Simulation summary

We ran SevenNet-l3i5 (machine-learned potential) on SrZrO₂S (P4mm, tetragonal) and found that its lowest zone-centre optic mode frequency (negative when imaginary) is 128.8 cm-1. When Ge₂Si₂C (R3m, rhombohedral) is calculated with r²SCAN, the lowest zone-centre optic mode frequency (negative when imaginary) is 55.38 cm-1. We ran HSE06 on ScInOSe₂ (P4/nmm, tetragonal) and found that its lowest zone-centre optic mode frequency (negative when imaginary) is 21.97 cm-1. We ran PBEsol on ordered Ge₀.₃₇₅Sn₀.₆₂₅ (R3m, rhombohedral) and found that its lowest zone-centre optic mode frequency (negative when imaginary) is 29.41 cm-1. We ran HSE03 on FeCo2Ga (Fm-3m) and found that its lowest zone-centre optic mode frequency (negative when imaginary) is 181.6 cm-1. When CH3Cl (Cmc21) is calculated with rVV10, the lowest zone-centre optic mode frequency (negative when imaginary) is 75.83 cm-1. When TaNO (C2/m) (+1.2% biaxial strain in the (100) plane) is calculated with PBEsol, the lowest zone-centre optic mode frequency (negative when imaginary) is 64.06 cm-1, the mean electronic dielectric constant ε∞ is 7.530 and the direction-averaged n(0) is 2.744. We ran PET-OMat-S (machine-learned potential) on In₆NP₄As (P3m1, trigonal) and found that its lowest zone-centre optic mode frequency (negative when imaginary) is 30.49 cm-1. We ran MACE-MPA-0 (machine-learned potential) on ordered MgSe₀.₂Te₀.₈ (I4̄m2, tetragonal) and found that its lowest zone-centre optic mode frequency (negative when imaginary) is 38.18 cm-1. We ran SevenNet-l3i5 (machine-learned potential) on Ti₂N₂O (C2/m, monoclinic) (same cell size and shape as Hf₂N₂O) and found that its lowest zone-centre optic mode frequency (negative when imaginary) is -156.7 cm-1. When Sc₂N (P6₃mc, hexagonal) (+3.6% (112̄0) biaxial strain, out-of-plane dimension fixed) is calculated with HSE06, the lowest zone-centre optic mode frequency (negative when imaginary) is 52.28 cm-1. We ran PBEsol on K₂TeBr₄I₂ (C2/m, monoclinic) and found that its lowest zone-centre optic mode frequency (negative when imaginary) is 24.61 cm-1, its mean electronic dielectric constant ε∞ is 4.742 and its direction-averaged n(0) is 2.178. We ran PBEsol on NbTi₅C₆ (P3̄m1, trigonal) (+3% strain along [0001], no Poisson relaxation) and found that its lowest zone-centre optic mode frequency (negative when imaginary) is 103.5 cm-1. When CaAuCu₄ (F4̄3m, cubic) is calculated with PET-MAD-S 1.6 (machine-learned potential), the lowest zone-centre optic mode frequency (negative when imaginary) is 80.68 cm-1. We ran PBEsol on RbCd₃ZnPAs₂ (Pmm2, orthorhombic) and found that its lowest zone-centre optic mode frequency (negative when imaginary) is -112.7 cm-1. When CsMgAgTe₂ (I4̄m2, tetragonal) is calculated with PET-OMat-S (machine-learned potential), the lowest zone-centre optic mode frequency (negative when imaginary) is 38.85 cm-1. We ran MACE-MPA-0 (machine-learned potential) on Hf₂MoFe (Fm3̄m, cubic) and found that its lowest zone-centre optic mode frequency (negative when imaginary) is 113.4 cm-1. When ordered GaAs₀.₅Sb₀.₅ (P3m1, trigonal) (uniaxial strain ∥ [112̄0]: -1.2%) is calculated with MACE-MPA-0 (machine-learned potential), the lowest zone-centre optic mode frequency (negative when imaginary) is 38.06 cm-1. When AlScGa (P6₃/mmc, hexagonal) is calculated with PET-OMat-S (machine-learned potential), the lowest zone-centre optic mode frequency (negative when imaginary) is 55.52 cm-1. We ran r²SCAN on Pd₈Zn (I4/mmm, tetragonal) and found that its lowest zone-centre optic mode frequency (negative when imaginary) is 112.4 cm-1. When BaFe₂PAs (I4mm, tetragonal) (uniaxial strain ∥ [100]: +0.75%) is calculated with r²SCAN, the lowest zone-centre optic mode frequency (negative when imaginary) is 95.30 cm-1. When ordered GaP₀.₂₅As₀.₅Sb₀.₂₅ (Amm2, orthorhombic) is calculated with LDA, the lowest zone-centre optic mode frequency (negative when imaginary) is 39.86 cm-1. When CaCoMnGe₂ (I4̄m2, tetragonal) is calculated with r²SCAN (remark: doubtful), the lowest zone-centre optic mode frequency (negative when imaginary) is -145.0 cm-1. We ran PET-OMat-S (machine-learned potential) on ordered FeAl₀.₇₅Ga₀.₂₅Ge (I4mm, tetragonal) and found that its lowest zone-centre optic mode frequency (negative when imaginary) is 121.0 cm-1. We ran r²SCAN on ordered In₀.₂₅Al₀.₇₅P₀.₇₅As₀.₂₅ (Pmm2, orthorhombic) (-0.75% isotropic strain within the (001) plane) and found that its lowest zone-centre optic mode frequency (negative when imaginary) is 74.70 cm-1, its mean electronic dielectric constant ε∞ is 8.024 and its direction-averaged n(0) is 2.833. We ran r2SCAN+rVV10 on GeSbTe3 (R3m) (-2.4% uniaxial strain along [1-100], other dimensions held) and found that its lowest zone-centre optic mode frequency (negative when imaginary) is 42.28 cm-1. We ran r²SCAN on ordered Ga₀.₄Al₀.₆N (R3m, rhombohedral) (at a pressure of 2 GPa) and found that its lowest zone-centre optic mode frequency (negative when imaginary) is 96.29 cm-1, its directionally averaged lattice thermal conductivity κL at 300 K is 139.5 W/(m K), its lattice thermal conductivity κ⊥ (normal to c) at 300 K is 169.0 W/(m K) and its direction-averaged lattice contribution to the thermal conductivity at 300 K with every element isotopically pure is 149.9 W/(m K). When Sc4In3N7 (R3m) is calculated with PET-OMat-S+D3(BJ) (machine-learned potential), the lowest zone-centre optic mode frequency (negative when imaginary) is 66.14 cm-1. We ran PET-OMat-S (machine-learned potential) on FeB2 (Pmmn) (on the lattice of RuB2) and found that its lowest zone-centre optic mode frequency (negative when imaginary) is 178.1 cm-1. We ran PBEsol on PtCu3 (Pm-3m) (at 3 GPa) and found that its lowest zone-centre optic mode frequency (negative when imaginary) is 147.5 cm-1. We ran r²SCAN on CsCuSe (Cmcm, orthorhombic) (uniaxial strain ∥ [100]: +2.4%) and found that its lowest zone-centre optic mode frequency (negative when imaginary) is 21.41 cm-1, its mean electronic dielectric constant ε∞ is 4.012 and its direction-averaged n(0) is 2.003. When AgInGa4S4Se4 (P-42m) is calculated with HSE06, the lowest zone-centre optic mode frequency (negative when imaginary) is 41.00 cm-1.